* KFe2Ge3O8(OH)3 (P63/m, no. 176): r²SCAN+U ΔHf -1.68 eV/atom